an O vacancy with added S near the interface of amorphous SiO2 on amorphous InGaZnO4 (model 2) (0.5 Å into the amorphous InGaZnO4 from interface 1) was studied in TASK (remark: one site in one model; the glass itself may hold the carrier; includes a wider rearrangement of the stack; the same calculation in HSE06 missed its lab check), where its (+2/0) charge transition level above the a-InGaZnO4 VBM equals 0.26 eV.